DFT results

We ran ωB97M-V/SMD//B3LYP-D4 on borosilicate glass B-O scission by H₃PO₄ (aqueous, cluster model B(OH)₂-OSi(OH)₃) (2 further explicit waters, etchant at 1 mol/L, associative path) (remark: this method missed its lab check) and found that its gas-phase electronic part of the Gibbs energy barrier at 25 °C is -93.1 kJ/mol, its continuum solvation part of the Gibbs energy barrier at 25 °C is 79.2 kJ/mol, its zero-point part of the Gibbs energy barrier at 25 °C is 9.3 kJ/mol, its thermal enthalpy part of the Gibbs energy barrier at 25 °C is -3.7 kJ/mol and its entropic (-TΔS) part of the Gibbs energy barrier at 25 °C is 62.5 kJ/mol.